DFT results

Compound & Case & Method & Remark & E$_B$(Hf 4f7/2) − E$_B$(substrate Hf 4f7/2) [eV] \\
\hline
aminated monoclinic HfO$_2$(001) (bridging NH$_2$: 3.8 nm⁻², bridging OH: 3.8 nm⁻²) & surface Hf atom (bonded to 5 O and N, and to O of the adsorbate; 1.2 Å below the adsorbate-free surface's top heavy atom) beside adsorbed atomic O, coverage 0.95 per nm² & PBEsol ΔSCF on r2SCAN+rVV10 geometries & its lab check passed, but had no case like this; the surface is metastable, as it has a lower form; at best metastable, as a reacted form is lower; a bond of the surface opens; less sure for a transition metal in a compound & -0.32 \\